| crystal | system | functional | remark | result |
|---|---|---|---|---|
| tantalum(V) dimethylamide adsorbed on the bare (111) surface of Pt | coverage 0.94 per nm², intact | r²SCAN+rVV10 | partly dissociated, with a bond stretched by over 18% | deformation energy of the surface 0.85 eV; deformation energy of the adsorbate 5.00 eV; interaction energy of the deformed adsorbate and surface -8.01 eV; nonlocal dispersion term of the adsorption energy -1.73 eV |
| pyridine adsorbed on bare tetragonal SrTiO3(001), SrO-ended | coverage 0.83 per nm², intact | r²SCAN+rVV10 | the real surface's reconstruction is left out | deformation energy of the surface 0.03 eV; deformation energy of the adsorbate 0.01 eV; interaction energy of the deformed adsorbate and surface -0.78 eV; nonlocal dispersion term of the adsorption energy -0.30 eV |
| Et2Zn on the bare (110) face of InAs | coverage 0.64 per nm², intact | r²SCAN+rVV10 | - | deformation energy of the surface 0.10 eV; deformation energy of the adsorbate 0.37 eV; interaction energy of the deformed adsorbate and surface -1.48 eV; nonlocal dispersion term of the adsorption energy -0.44 eV |
| Ru(EtCp)2 adsorbed on bare Ge(100), with buckled dimers (p(2×2)) | coverage 0.78 per nm², intact | r²SCAN+rVV10 | partly dissociated, with a bond stretched by over 18% | deformation energy of the surface 1.55 eV; deformation energy of the adsorbate 4.15 eV; interaction energy of the deformed adsorbate and surface -7.24 eV; nonlocal dispersion term of the adsorption energy -0.98 eV |
| AsH₃ on an initially clean (110) surface of InP | coverage 0.68 per nm², intact | r²SCAN+rVV10 | - | deformation energy of the surface 0.06 eV; deformation energy of the adsorbate 0.07 eV; interaction energy of the deformed adsorbate and surface -0.78 eV; nonlocal dispersion term of the adsorption energy -0.17 eV; zero-point energy change on adsorption 0.05 eV; highest harmonic wavenumber of the adsorbate 2267 cm-1 |
| SiHCl₃ on an isolated monolayer of WSe₂ | coverage 0.66 per nm², intact | r²SCAN+rVV10 | - | deformation energy of the surface 0.00 eV; deformation energy of the adsorbate 0.00 eV; interaction energy of the deformed adsorbate and surface -0.37 eV; nonlocal dispersion term of the adsorption energy -0.29 eV; zero-point energy change on adsorption 0.01 eV; highest harmonic wavenumber of the adsorbate 2300 cm-1 |
| MoO₂Cl₂ adsorption complex on clean Ag(111) | coverage 0.87 per nm², intact | r²SCAN+rVV10 | - | deformation energy of the surface 0.04 eV; deformation energy of the adsorbate 1.80 eV; interaction energy of the deformed adsorbate and surface -2.80 eV; nonlocal dispersion term of the adsorption energy -0.51 eV; zero-point energy change on adsorption -0.01 eV; highest harmonic wavenumber of the adsorbate 924 cm-1 |
| C₂H₂/Si(111):H, with each top-layer Si bonded to a single H | coverage 0.87 per nm², intact | r²SCAN+rVV10 | - | deformation energy of the surface 0.00 eV; deformation energy of the adsorbate 0.00 eV; interaction energy of the deformed adsorbate and surface -0.10 eV; nonlocal dispersion term of the adsorption energy -0.08 eV; zero-point energy change on adsorption 0.01 eV; highest harmonic wavenumber of the adsorbate 3512 cm-1 |
| acetic acid adsorbed on chlorinated α-Al2O3(0001), with 5.1 terminal Cl and 5.1 bridging OH per nm² | coverage 0.73 per nm², intact | r²SCAN+rVV10 | - | deformation energy of the surface 1.00 eV; deformation energy of the adsorbate 0.21 eV; interaction energy of the deformed adsorbate and surface -2.38 eV; nonlocal dispersion term of the adsorption energy -0.32 eV |
| NH₂ on an initially clean (100) surface of TaC | coverage 0.78 per nm², intact | r²SCAN+rVV10 | - | deformation energy of the surface 0.87 eV; deformation energy of the adsorbate 0.05 eV; interaction energy of the deformed adsorbate and surface -4.05 eV; nonlocal dispersion term of the adsorption energy -0.11 eV; zero-point energy change on adsorption 0.15 eV; highest harmonic wavenumber of the adsorbate 3629 cm-1 |
| pyridine adsorbed on TiN(111), with a full layer of F in the places of the next N | coverage 1.08 per nm², intact | r²SCAN+rVV10 | an idealized termination | deformation energy of the surface 0.01 eV; deformation energy of the adsorbate 0.00 eV; interaction energy of the deformed adsorbate and surface -0.46 eV; nonlocal dispersion term of the adsorption energy -0.34 eV |
| hexafluoroacetylacetone (enol) adsorbed on amorphous HfO2 with 6.7 F per nm² | coverage 0.84 per nm², intact | r²SCAN+rVV10 | one small patch, and a learned potential made the glass; the surface is metastable, as it has a lower form; a bond of the surface opens | deformation energy of the surface 1.82 eV; deformation energy of the adsorbate 1.92 eV; interaction energy of the deformed adsorbate and surface -5.21 eV; nonlocal dispersion term of the adsorption energy -0.77 eV |
| DMAS on bare TiC(100) | coverage 0.82 per nm², intact | r²SCAN+rVV10 | at best metastable, as a reacted form is lower in r2SCAN+rVV10 | deformation energy of the surface 0.24 eV; deformation energy of the adsorbate 2.40 eV; interaction energy of the deformed adsorbate and surface -4.36 eV; nonlocal dispersion term of the adsorption energy -0.51 eV |
| SiMe3(NMe2) adsorbed on bare rutile GeO2(110) | coverage 0.93 per nm², intact | r²SCAN+rVV10 | at best metastable, as a reacted form is lower in r2SCAN+rVV10 | deformation energy of the surface 1.36 eV; deformation energy of the adsorbate 0.63 eV; interaction energy of the deformed adsorbate and surface -3.29 eV; nonlocal dispersion term of the adsorption energy -0.68 eV |
| OH on the Co(0001) surface covered by one monolayer of H occupying fcc threefold hollows | coverage 1.19 per nm², intact | r²SCAN+rVV10 | at best metastable, as a reacted form is lower in r2SCAN+rVV10; a bond of the surface opens | deformation energy of the surface 1.19 eV; deformation energy of the adsorbate 0.01 eV; interaction energy of the deformed adsorbate and surface -3.38 eV; nonlocal dispersion term of the adsorption energy -0.13 eV; zero-point energy change on adsorption 0.13 eV; highest harmonic wavenumber of the adsorbate 3822 cm-1 |
| acetic acid adsorbed on bare β-Si3N4(10-10) | coverage 0.76 per nm², intact | r²SCAN+rVV10 | at best metastable, as a reacted form is lower in r2SCAN+rVV10; a bond of the surface opens | deformation energy of the surface 1.70 eV; deformation energy of the adsorbate 3.75 eV; interaction energy of the deformed adsorbate and surface -8.28 eV; nonlocal dispersion term of the adsorption energy -0.21 eV |
| pyridine adsorbed on α-cristobalite SiO2(101) with 4.9 OCH3 per nm² | coverage 0.61 per nm², intact | r²SCAN+rVV10 | distant slab atoms move, so it may depend on the cell's size | deformation energy of the surface 0.07 eV; deformation energy of the adsorbate 0.01 eV; interaction energy of the deformed adsorbate and surface -0.54 eV; nonlocal dispersion term of the adsorption energy -0.30 eV |
| (EtCp)2Ru on the bare (111) face of Rh | coverage 1.01 per nm², intact | r²SCAN+rVV10 | partly dissociated, with a bond stretched by over 18% | deformation energy of the surface 0.40 eV; deformation energy of the adsorbate 6.04 eV; interaction energy of the deformed adsorbate and surface -9.08 eV |
| MoO₂Cl₂ on GaAs(100)-(2×2) whose outermost layer consists of As-S pairs | coverage 0.78 per nm², intact | r²SCAN+rVV10 | - | deformation energy of the surface 0.19 eV; deformation energy of the adsorbate 0.81 eV; interaction energy of the deformed adsorbate and surface -1.77 eV; nonlocal dispersion term of the adsorption energy -0.33 eV; zero-point energy change on adsorption 0.01 eV; highest harmonic wavenumber of the adsorbate 1006 cm-1 |
| InMe3 adsorbed on AlN(0001), with OH on three in four of the top Al atoms and H2O on the rest | coverage 1.00 per nm², intact | r²SCAN+rVV10 | the slab has an unscreened polarization field; the surface is metastable, as it has a lower form; a bond of the surface opens | deformation energy of the surface 0.20 eV; deformation energy of the adsorbate 0.19 eV; interaction energy of the deformed adsorbate and surface -1.41 eV; nonlocal dispersion term of the adsorption energy -0.37 eV |
| Zr(NMe2)4 adsorbed on GaN(0001), with NH2 on three in four of the top Ga atoms and NH3 on the rest | coverage 0.95 per nm², intact | r²SCAN+rVV10 | the slab has an unscreened polarization field | deformation energy of the surface 0.02 eV; deformation energy of the adsorbate 0.27 eV; interaction energy of the deformed adsorbate and surface -1.07 eV; nonlocal dispersion term of the adsorption energy -0.72 eV |
| SiMe3Cl adsorbed on fluorinated monoclinic ZrO2(001), with 7.5 bridging F per nm² | coverage 0.93 per nm², intact | r²SCAN+rVV10 | at best metastable, as a reacted form is lower in r2SCAN+rVV10 | deformation energy of the surface 0.12 eV; deformation energy of the adsorbate 0.04 eV; interaction energy of the deformed adsorbate and surface -0.96 eV; nonlocal dispersion term of the adsorption energy -0.37 eV |
| SiHMe3 adsorbed on θ-TaN(0001), with a full layer of NH in the places of the next N | coverage 1.12 per nm², intact | r²SCAN+rVV10 | an idealized termination | deformation energy of the surface 0.01 eV; deformation energy of the adsorbate 0.00 eV; interaction energy of the deformed adsorbate and surface -0.46 eV; nonlocal dispersion term of the adsorption energy -0.34 eV |
| Mo(CO)₆ on an isolated monolayer of WS₂ | coverage 0.72 per nm², intact | r²SCAN+rVV10 | - | deformation energy of the surface 0.00 eV; deformation energy of the adsorbate 0.01 eV; interaction energy of the deformed adsorbate and surface -0.38 eV; nonlocal dispersion term of the adsorption energy -0.33 eV |
| O₃ adsorbed on hydroxylated MgO(111), with 13.1 bridging OH per nm² | coverage 1.09 per nm², intact | r²SCAN+rVV10 | the gap nearly closes, so it's sensitive to the cell and method | deformation energy of the surface 0.18 eV; deformation energy of the adsorbate 0.10 eV; interaction energy of the deformed adsorbate and surface -0.99 eV; nonlocal dispersion term of the adsorption energy -0.11 eV; zero-point energy change on adsorption 0.00 eV; highest harmonic wavenumber of the adsorbate 1089 cm-1 |
| GaEt3 adsorbed on fluorinated β-Ga2O3(010), with 2.9 terminal F and 8.7 bridging F per nm² | coverage 0.73 per nm², intact | r²SCAN+rVV10 | the surface is metastable, as it has a lower form; at best metastable, as a reacted form is lower in r2SCAN+rVV10 | deformation energy of the surface 0.49 eV; deformation energy of the adsorbate 0.38 eV; interaction energy of the deformed adsorbate and surface -2.26 eV; nonlocal dispersion term of the adsorption energy -0.57 eV |